DFT results

formula & symmetry & system & method & HSE06 ΔE$_{ads}$(N) [eV] & HSE06 ΔE$_{ads}$(O) [eV] & E$_{ads}$(N) − E$_{ads}$(O) (HSE06) [eV] \\
\hline
Ni$_5$CuZn$_2$N & P4/mmm & (001)-oriented surface & the study of adsorption in HSE06 (starting from r2SCAN's structures) & -0.96 & -0.36 & -0.60 \\